Simulation summary

- GaNi2Ca (R-3m): r²SCAN enthalpy of formation -0.38 eV per atom